Simulation summary

Within r²SCAN, an In atom (bonded to 6 O; to 7 O without the defect; 2.56 Å from the defect) at an O vacancy (charge +2; the missing O was bonded to 3 In and 1 Ga; nearest metals In at 2.1 Å, In at 2.2 Å, In at 2.6 Å, Ga at 2.6 Å and In at 3.6 Å) in a-InGaO (In:Ga = 3:1) (remark: such values missed their lab check, which had only other elements; a learned potential made the glass; the sign means little, as η is near 1) is found to have a ¹¹⁵In quadrupolar coupling constant C_Q of 179 MHz and an asymmetry parameter η of the electric field gradient tensor of 0.91. An In atom (bonded to 5 O; 3.66 Å from the defect) at an O vacancy with one H 3.4 Å away (charge -1; as H on metal; the missing O was bonded to 2 In, 1 Ga and 1 Zn; the metals nearest to the vacant site are In at 1.9 Å, In at 1.9 Å, In at 2.5 Å, Zn at 2.5 Å and Ga at 3.3 Å) in amorphous In-Ga-Zn oxide (In:Ga:Zn = 3:1:1) was studied in HSE06 on r2SCAN geometries (remark: such values missed their lab check, which had only other elements; a learned potential made the glass; metals trap two of the electrons, and in HSE06 such forms are almost never as stable as charge +1), where its ¹¹⁵In quadrupolar coupling constant C_Q equals 337 MHz. Within r²SCAN, an In atom (bonded to 5 O and 1 H; to 6 O without the defect; 2.17 Å from the defect) at an O vacancy holding one H (charge +1; as H on metal; the missing O was bonded to 2 In and 1 Ga; nearest metals Ga at 1.9 Å, In at 2.1 Å, In at 2.2 Å, In at 3.4 Å and In at 3.6 Å) in amorphous In-Ga oxide (In:Ga = 2:1) (remark: such values missed their lab check, which had only other elements; a learned potential made the glass) is found to have a ¹¹⁵In quadrupolar coupling constant C_Q of -321 MHz and an asymmetry parameter η of the electric field gradient tensor of 0.34. An In atom (with a share of the trapped electrons; neighbours O at 2.18, 2.22, 2.24 and 2.34 Å; nearest metal In at 2.88 Å; 2.0 Å from the defect) at an O vacancy holding one H (charge -1; as H on metal; the missing O was bonded to 3 In and 1 Zn; nearest metals Zn at 1.7 Å, In at 1.9 Å, In at 2.0 Å, In at 2.4 Å and Ga at 3.7 Å) in amorphous In-Ga-Zn-O (In:Ga:Zn = 2:1:1) was studied in LAK on r2SCAN geometries (remark: such values missed their lab check, which had only other elements; a learned potential made the glass; it may ionize in a larger cell; metals trap two of the electrons, and in HSE06 such forms are almost never as stable as charge +1), where its ¹¹⁵In quadrupolar coupling constant C_Q equals -205 MHz and its asymmetry parameter η of the electric field gradient tensor equals 0.41. Within r²SCAN, an In atom (bonded to 5 O; 3.41 Å from the defect) at an O vacancy holding one H (charge +1; as H on metal; the missing O was bonded to 1 In and 2 Zn; nearest metals Zn at 1.9 Å, In at 1.9 Å, Zn at 2.4 Å, In at 3.4 Å and In at 3.5 Å) in a-InZnO (In:Zn = 2:1) (remark: such values missed their lab check, which had only other elements; a learned potential made the glass) is found to have a ¹¹⁵In quadrupolar coupling constant C_Q of 164 MHz and an asymmetry parameter η of the electric field gradient tensor of 0.57. An In atom (bonded to 5 O; to 6 O without the defect; 2.90 Å from the defect) at interstitial H (charge -1; as a hydroxyl; nearest metals Ga at 2.5 Å, In at 2.6 Å, Ga at 2.8 Å, In at 2.9 Å and Ga at 2.9 Å) in a-InGaO (In:Ga = 1:2) was studied in r²SCAN (remark: such values missed their lab check, which had only other elements; a learned potential made the glass; metals trap two of the electrons, and in HSE06 such forms are almost never as stable as charge +1; includes a lasting rearrangement of the glass), where its ¹¹⁵In quadrupolar coupling constant C_Q equals 162 MHz and its asymmetry parameter η of the electric field gradient tensor equals 0.71. An In atom (bonded to 5 O and 1 H; to 6 O without the defect; 2.15 Å from the defect) at an O vacancy holding two H (charge 0; as two H on metals; the missing O was bonded to 3 Ga; nearest metals Ga at 2.1 Å, Ga at 2.3 Å, Ga at 2.9 Å, Zn at 3.0 Å and Ga at 3.2 Å) in amorphous In-Ga-Zn-O (In:Ga:Zn = 1:4:1) was studied in HSE06 on r2SCAN geometries (remark: such values missed their lab check, which had only other elements; a learned potential made the glass; includes a lasting rearrangement of the glass), where its ¹¹⁵In quadrupolar coupling constant C_Q equals -191 MHz. Within r²SCAN, an In atom (bonded to 6 O; 3.63 Å from the defect) at an O vacancy (charge +2; the missing O was bonded to 2 In and 1 Zn; nearest metals Zn at 2.1 Å, In at 2.5 Å, In at 2.5 Å, Zn at 2.6 Å and In at 3.4 Å) in amorphous In-Zn oxide (In:Zn = 5:1) (remark: such values missed their lab check, which had only other elements; a learned potential made the glass; the sign means little, as η is near 1) is found to have a ¹¹⁵In quadrupolar coupling constant C_Q of 134 MHz and an asymmetry parameter η of the electric field gradient tensor of 1. An In atom (bonded to 6 O; 3.31 Å from the defect) at an O vacancy (charge +2; the missing O was bonded to 3 In; nearest metals In at 2.1 Å, In at 2.2 Å, In at 2.4 Å, Ga at 3.2 Å and In at 3.3 Å) in InGaZnO₄ (amorphous) was studied in HSE06 on r2SCAN geometries (remark: such values missed their lab check, which had only other elements; a learned potential made the glass), where its ¹¹⁵In quadrupolar coupling constant C_Q equals 126 MHz. An In atom (neighbours O at 2.13, 2.16, 2.18, 2.23 and 2.26 Å; H at 1.96 Å; nearest metal Zn at 3.08 Å; 1.96 Å from the defect) at an O vacancy holding two H (charge 0; as two H on metals; the missing O was bonded to 3 In and 1 Zn; nearest metals In at 2.0 Å, In at 2.1 Å, Zn at 2.5 Å, In at 2.6 Å and Zn at 3.2 Å) in amorphous In-Ga-Zn-O (In:Ga:Zn = 2:1:3) was studied in r²SCAN (remark: such values missed their lab check, which had only other elements; a learned potential made the glass), where its ¹¹⁵In quadrupolar coupling constant C_Q equals 115 MHz and its asymmetry parameter η of the electric field gradient tensor equals 0.79. An In atom (bonded to 5 O; to 6 O without the defect; 2.35 Å from the defect) at an O vacancy holding one H (charge -1; as H on metal; the missing O was bonded to 3 In and 1 Ga; nearest metals Ga at 2.0 Å, In at 2.3 Å, In at 2.3 Å, In at 2.4 Å and Ga at 2.8 Å) in amorphous In-Ga-Zn-O (In:Ga:Zn = 2:3:1) was studied in HSE06 on r2SCAN geometries (remark: such values missed their lab check, which had only other elements; a learned potential made the glass; it may ionize in a larger cell; metals trap two of the electrons, and in HSE06 such forms are almost never as stable as charge +1; includes a lasting rearrangement of the glass), where its ¹¹⁵In quadrupolar coupling constant C_Q equals -339 MHz. An In atom (with a share of the trapped electrons; neighbours O at 2.10, 2.32, 2.35, 2.39 and 2.47 Å; nearest metal Zn at 2.72 Å; 2.86 Å from the defect) at interstitial H (charge -1; as a hydroxyl; nearest metals Zn at 2.6 Å, In at 2.7 Å, Ga at 2.8 Å, In at 2.9 Å and In at 2.9 Å) in amorphous In-Ga-Zn-O (In:Ga:Zn = 5:1:6) was studied in r²SCAN (remark: such values missed their lab check, which had only other elements; a learned potential made the glass; it may ionize in a larger cell; metals trap two of the electrons, and in HSE06 such forms are almost never as stable as charge +1), where its ¹¹⁵In quadrupolar coupling constant C_Q equals -384 MHz and its asymmetry parameter η of the electric field gradient tensor equals 0.07. Within LAK on r2SCAN geometries, an In atom (bonded to 5 O and 1 H; to 6 O without the defect; 1.91 Å from the defect) at an O vacancy holding two H (charge 0; as two H on metals; the missing O was bonded to 2 In and 2 Zn; nearest metals Zn at 1.8 Å, In at 2.2 Å, In at 2.4 Å, Zn at 2.6 Å and Ga at 3.3 Å) in amorphous In-Ga-Zn-O (In:Ga:Zn = 1:1:2) (remark: such values missed their lab check, which had only other elements; a learned potential made the glass) is found to have a ¹¹⁵In quadrupolar coupling constant C_Q of -183 MHz. Within HSE06 on r2SCAN geometries, an In atom (bonded to 6 O; 2.56 Å from the defect) at interstitial H (charge -1; as a hydroxyl; nearest metals Ga at 2.3 Å, In at 2.3 Å, In at 2.6 Å, In at 2.9 Å and Ga at 2.9 Å) in amorphous In-Ga-Zn-O (In:Ga:Zn = 3:2:1) (remark: such values missed their lab check, which had only other elements; a learned potential made the glass; it may ionize in a larger cell; metals trap two of the electrons, and in HSE06 such forms are almost never as stable as charge +1; the sign means little, as η is near 1) is found to have a ¹¹⁵In quadrupolar coupling constant C_Q of -225 MHz. An In atom (bonded to 6 O; 3.08 Å from the defect) at an O vacancy (charge +2; the missing O was bonded to 2 In and 1 Zn; nearest metals Zn at 1.9 Å, In at 1.9 Å, In at 2.3 Å, In at 3.1 Å and In at 3.2 Å) in amorphous In-Ga-Zn-O (In:Ga:Zn = 4:1:1) was studied in HSE06 on r2SCAN geometries (remark: such values missed their lab check, which had only other elements; a learned potential made the glass), where its ¹¹⁵In quadrupolar coupling constant C_Q equals 259 MHz. Within r²SCAN, an In atom (bonded to 6 O at 2.10 to 2.40 Å) in a-InGaO (In:Ga = 1:1) (no defects, quench #7) (remark: such values missed their lab check, which had only other elements; a learned potential made the glass) is found to have a ¹¹⁵In quadrupolar coupling constant C_Q of -144 MHz and an asymmetry parameter η of the electric field gradient tensor of 0.44. An In atom (bonded to 5 O at 2.02 to 2.25 Å) in amorphous In-Ga-Zn oxide (In:Ga:Zn = 1:2:1) (defect-free, quenched sample 6) was studied in r²SCAN (remark: such values missed their lab check, which had only other elements; a learned potential made the glass), where its ¹¹⁵In quadrupolar coupling constant C_Q equals -235 MHz and its asymmetry parameter η of the electric field gradient tensor equals 0.21. Within HSE06 on r2SCAN geometries, an In atom (neighbours O at 2.11, 2.15, 2.21 and 2.32 Å; H at 1.80 Å; nearest metal Zn at 3.01 Å; 1.8 Å from the defect) at an O vacancy holding two H (charge 0; as two H on metals; the missing O was bonded to 1 In and 3 Zn; nearest metals Zn at 1.9 Å, Zn at 2.0 Å, In at 2.1 Å, Zn at 2.7 Å and Zn at 2.9 Å) in amorphous In-Zn oxide (In:Zn = 1:2) (remark: such values missed their lab check, which had only other elements; a learned potential made the glass) is found to have a ¹¹⁵In quadrupolar coupling constant C_Q of -288 MHz and an asymmetry parameter η of the electric field gradient tensor of 0.41. An In atom (bonded to 5 O; 3.89 Å from the defect) at an O vacancy (charge +2; the missing O was bonded to 2 In and 2 Zn; nearest metals Zn at 2.4 Å, In at 2.6 Å, Zn at 2.6 Å, In at 2.7 Å and In at 3.3 Å) in amorphous In-Ga-Zn-O (In:Ga:Zn = 5:1:3) was studied in r²SCAN (remark: such values missed their lab check, which had only other elements; a learned potential made the glass; includes a lasting rearrangement of the glass), where its ¹¹⁵In quadrupolar coupling constant C_Q equals -153 MHz and its asymmetry parameter η of the electric field gradient tensor equals 0.51. Within LAK on r2SCAN geometries, an In atom (with a share of the trapped electrons; neighbours O at 2.15, 2.20, 2.21 and 2.29 Å; nearest metal In at 2.78 Å; 3.07 Å from the defect) at interstitial H (charge -1; as a hydroxyl; nearest metals In at 2.5 Å, In at 2.6 Å, In at 2.7 Å, In at 2.9 Å and In at 3.0 Å) in In₂O₃ (amorphous) (remark: such values missed their lab check, which had only other elements; a learned potential made the glass; it may ionize in a larger cell; metals trap two of the electrons, and in HSE06 such forms are almost never as stable as charge +1) is found to have a ¹¹⁵In quadrupolar coupling constant C_Q of -156 MHz and an asymmetry parameter η of the electric field gradient tensor of 0.29. Within LAK on r2SCAN geometries, an In atom (with a share of the trapped electrons; neighbours O at 2.16, 2.18 and 2.19 Å; nearest metal In at 3.20 Å; 1.82 Å from the defect) at an O vacancy (charge 0; the missing O was bonded to 4 In; nearest metals In at 1.8 Å, In at 2.0 Å, In at 2.4 Å, In at 2.7 Å and In at 3.9 Å) in amorphous In-Ga-Zn-O (In:Ga:Zn = 10:1:1) (remark: such values missed their lab check, which had only other elements; a learned potential made the glass) is found to have a ¹¹⁵In quadrupolar coupling constant C_Q of -322 MHz and an asymmetry parameter η of the electric field gradient tensor of 0.47. Within HSE06 on r2SCAN geometries, an In atom (bonded to 5 O at 2.06 to 2.35 Å) in amorphous In-Ga-Zn oxide (In:Ga:Zn = 2:1:2) (defect-free, quenched sample 5) (remark: such values missed their lab check, which had only other elements; a learned potential made the glass) is found to have a ¹¹⁵In quadrupolar coupling constant C_Q of -237 MHz.